CdFeO2 (space group R-3m), neutral Cd-on-Fe antisite, 28-atom cell / PBEsol / mean density of states in a window of roughly ±0.4 eV centred on EF: 0.338 states/eV per atom / spin polarization ratio near the Fermi energy: -77.74 % / M_tot per cell: 24.95 Bohr magnetons / largest atomic spin magnetic moment: 3.705 Bohr magnetons
orthorhombic tungsten ruthenium oxide (WRuO4) (space group Cmmm) / PBE / mean density of states in a window of roughly ±0.4 eV centred on EF: 0.496 states/eV per atom / G_Hill: 103.5 GPa / Hill-averaged Young's modulus: 273.1 GPa / Poisson's ratio (Hill): 0.319
monoclinic Pt7PdGeSi7 (space group Pm) / PBEsol / mean density of states in a window of roughly ±0.4 eV centred on EF: 0.261 states/eV per atom
monoclinic intermetallic LiCdGa2 (space group P2/m) / PBE / mean density of states in a window of roughly ±0.4 eV centred on EF: 0.321 states/eV per atom